compound; space group; case; theory; remark; result
Al5NiRu5Nb; I-4m2; neutral Al-site vacancy (site 2 of 3), 24-site supercell; optB86b-vdW; -; average DOS within approximately ±0.4 eV of the Fermi level 0.616 states/eV per atom
molybdenum dinitride; P-6m2; Se dopant on a N site, sublattice concentration 1/36; PBEsol; -; "theoretical width of the largest electronic gap close to E_F 0.861 eV; theoretical ε(lowest unoccupied) − ε(highest occupied) 0.000 eV"
Al8Cu3Ru; Pm-3m; Zn dopant on a Cu site, sublattice concentration 1/6; BEEF-vdW; -; average DOS within approximately ±0.4 eV of the Fermi level 0.413 states/eV per atom
In3Se4; R-3m; Ta substituting for In (6-fold site), 16.7% Ta; r2SCAN+D3(BJ); -; "a 3.877 angstrom; cell parameter along the c axis 39.58 angstrom; average nearest-neighbor distance at the 6-coordinate dopant site 2.692 angstrom; atomic volume change ΔΩ/Ω_0 -2.617 %"
NiAs-type CuSn; -; vanadium dopant on a Sn site, sublattice concentration 1/16; r2SCAN; -; "a 4.125 angstrom; cell parameter along the c axis 4.997 angstrom; average nearest-neighbor distance at the 6-coordinate dopant site 2.699 angstrom; atomic volume change ΔΩ/Ω_0 -0.894 %"
Pd3IrAs8; R-3; Sb dopant on an As site (next to 1 As and 3 Pd), sublattice concentration 1/16; PBEsol; -; energy of substitution 0.2 eV
Fe9S8; Fm-3m; -; SOGGA; doubtful; "average DOS within approximately ±0.4 eV of the Fermi level 1.007 states/eV per atom; spin polarization near E_F -54.94 %; highest spin magnetic moment among all atomic sites 1.108 μB"
Pt3Sc2Mg2; R-3m; -; HISS; -; average DOS within approximately ±0.2 eV of the Fermi level 0.469 states/eV per atom